DFT results

O interstitial near the amorphous HfO<sub>2</sub>/amorphous In<sub>3</sub>GaZn<sub>2</sub>O<sub>8</sub> interface, 1.8 Å into the amorphous In3GaZn2O8 from interface 1, bonded to 1 Hf + 1 O at charge +2, bonded to 1 Hf + 2 Zn at charge -2; HSE06 (remark: one site in one model; the glass itself may hold the carrier; its depth differs with its charge; this method missed its lab check); (+2/0) charge transition level above the VBM of amorphous In<sub>3</sub>GaZn<sub>2</sub>O<sub>8</sub> 0.52 eV; conduction band minimum of amorphous In<sub>3</sub>GaZn<sub>2</sub>O<sub>8</sub> minus the (+2/0) charge transition level 1.74 eV; (+2/0) charge transition level above the VBM of amorphous HfO<sub>2</sub> 0.86 eV; conduction band minimum of amorphous HfO<sub>2</sub> minus the (+2/0) charge transition level 4.69 eV; (0/-2) charge transition level above the VBM of amorphous In<sub>3</sub>GaZn<sub>2</sub>O<sub>8</sub> 1.63 eV; conduction band minimum of amorphous In<sub>3</sub>GaZn<sub>2</sub>O<sub>8</sub> minus the (0/-2) charge transition level 0.63 eV
an O vacancy near the interface of amorphous Al2O3 on amorphous In3GaZn2O8, 6.8 Å into the amorphous In3GaZn2O8 from interface 1, at a site bonded to 1 Ga + 1 In + 2 Zn; r2SCAN (remark: one site in one model; one charge is only metastable; the glass itself may hold the carrier; includes a wider rearrangement of the stack; not converged with the cell's size; the same calculation in HSE06 missed its lab check); (+1/0) charge transition level above the VBM of amorphous In<sub>3</sub>GaZn<sub>2</sub>O<sub>8</sub> 1.35 eV